DFT (PBEsol) gives Ti₄C₃ (space group C2/m, monoclinic) (same cell size and shape as V₄C₃) a bulk resistivity at room temperature of 14.1 μΩ-cm.
DFT (r2SCAN) gives Ti2SiGe (space group Amm2) a bulk resistivity at room temperature of 25.5 μΩ-cm.